* In3La in Pm-3m: PBEsol lowest Γ-point phonon frequency excluding acoustic modes (imaginary reported as negative) 74.26 cm^-1
* hcp Ag, (10-10)-plane biaxial strain: +2.4%: EAM (force field) lowest Γ-point phonon frequency excluding acoustic modes (imaginary reported as negative) 64.67 cm^-1
* O6PbSrTi2 in Amm2: MACE-MPA-0 (machine-learned potential) lowest Γ-point phonon frequency excluding acoustic modes (imaginary reported as negative) 20.49 cm^-1
* Si4TiV in F222: PET-MAD-S 1.6 (machine-learned potential) lowest Γ-point phonon frequency excluding acoustic modes (imaginary reported as negative) 196.5 cm^-1
* NbRu2Ta in P4/mmm: PBEsol lowest Γ-point phonon frequency excluding acoustic modes (imaginary reported as negative) 106.3 cm^-1
* B2BaZn2 in I4/mmm: PET-OMat-S (machine-learned potential) lowest Γ-point phonon frequency excluding acoustic modes (imaginary reported as negative) 92.88 cm^-1
* Ba3HfTi2O9 in P4mm: SevenNet-l3i5+D3(BJ) (machine-learned potential) (remark: doubtful) lowest Γ-point phonon frequency excluding acoustic modes (imaginary reported as negative) -256.3 cm^-1
* NbO6Ta2 in P-3m1, (0001)-plane biaxial strain: +1.2%: CHGNet 0.3.0 (machine-learned potential) lowest Γ-point phonon frequency excluding acoustic modes (imaginary reported as negative) 69.23 cm^-1
* InGa2AsSb2 in I-4m2: r2SCAN lowest Γ-point phonon frequency excluding acoustic modes (imaginary reported as negative) 42.99 cm^-1
* CuTi3 in Pm-3n: WC lowest Γ-point phonon frequency excluding acoustic modes (imaginary reported as negative) 124.0 cm^-1
* Rh2S3 in R-3c: MACE-MPA-0 (machine-learned potential) lowest Γ-point phonon frequency excluding acoustic modes (imaginary reported as negative) 94.41 cm^-1
* CuPt-ordered InGaP2 in R3m, +2% biaxial strain in the (0001) plane: PBE lowest Γ-point phonon frequency excluding acoustic modes (imaginary reported as negative) 65.17 cm^-1
* Cd2SeTe2Zn in P3m1: revPBE+D3(BJ) lowest Γ-point phonon frequency excluding acoustic modes (imaginary reported as negative) 14.50 cm^-1
* SbScSe2Te in R3m: SevenNet-l3i5+D3(BJ) (machine-learned potential) lowest Γ-point phonon frequency excluding acoustic modes (imaginary reported as negative) 46.38 cm^-1
* RuCu2 in Fm-3m: PBE lowest Γ-point phonon frequency excluding acoustic modes (imaginary reported as negative) 163.8 cm^-1
* AuCuIn in F-43m: PET-OMAD-S (machine-learned potential) lowest Γ-point phonon frequency excluding acoustic modes (imaginary reported as negative) 111.5 cm^-1
* Ga2SeTe in R3m: PBE+D3(BJ) lowest Γ-point phonon frequency excluding acoustic modes (imaginary reported as negative) 51.00 cm^-1
* rhombohedral AlLaO3, (0001)-plane biaxial strain: +3%: PET-OMat-S+D3(BJ) (machine-learned potential) lowest Γ-point phonon frequency excluding acoustic modes (imaginary reported as negative) 76.37 cm^-1
* antiperovskite Ca3OPb in Pm-3m, ε_[110] = +2%, uniaxial: AM05 lowest Γ-point phonon frequency excluding acoustic modes (imaginary reported as negative) 93.90 cm^-1
* Al2IrRh in P4/mmm: MACE-MPA-0 (machine-learned potential) lowest Γ-point phonon frequency excluding acoustic modes (imaginary reported as negative) 107.5 cm^-1
* Ga2Nb in P6/mmm: r2SCAN lowest Γ-point phonon frequency excluding acoustic modes (imaginary reported as negative) 82.08 cm^-1
* Al2Bi3In in I-4m2: PET-MAD-S 1.6+D3(BJ) (machine-learned potential) lowest Γ-point phonon frequency excluding acoustic modes (imaginary reported as negative) 38.13 cm^-1
* BaCdF4 in R-3m: PBEsol lowest Γ-point phonon frequency excluding acoustic modes (imaginary reported as negative) 54.82 cm^-1
* GeSi3 in P2/m: PBEsol lowest Γ-point phonon frequency excluding acoustic modes (imaginary reported as negative) 76.81 cm^-1